With BLYP, we obtain for monoclinic Co2Mg2Si3 (C2/m) a density of states within about 0.2 eV of the Fermi energy of 0.307 states/eV per atom.

With rev-vdW-DF2, we obtain for trigonal AlInO6Si2 (P312) (remark: without LO-TO splitting) a highest-frequency Γ mode without LO–TO splitting of 754 cm^-1.

Calculations on triclinic HfMg2N4Ti (P1) with PET-OMAD-S (machine-learned potential) yield a θD^el of 698.0 K.

With SevenNet-0 (machine-learned potential), we obtain for rhombohedral CoNi3Pd3 (R3m) an enthalpy of formation of 0.08 eV atom⁻¹.

With r2SCAN+rVV10, we obtain for monoclinic tin monosulfide (P21/m) (ε_biax = -2% in the (001) plane) a largest Sn–ligand distance in the first coordination shell of 3.089 Å and a strain along the (001) plane normal of 1.313 %.

Calculations on rhombohedral Cd3Se3TeZn (R3m) with DFT (r2SCAN) yield a mean atomic volume of 28.7 Å^3/atom.

Calculations on Ir21B6Sn2 (Fm-3m) (at 10 GPa) with PET-MAD-S 1.6 (machine-learned potential) yield a mean atomic volume of 12.6 Å^3/atom.

Calculations on rhombohedral LiNi4Sb2 (R-3m) with MACE-MPA-0 (machine-learned potential) yield a mean atomic volume of 15.7 Å^3/atom.